DFT results

formula & symmetry & method & formation energy per atom [eV per atom] \\
\hline
rhombohedral HfTaN$_{3}$ & R-3 & HSE06+D3 & -1.4 \\
orthorhombic Fe$_{3}$As & Cmcm & r²SCAN & 0.0 \\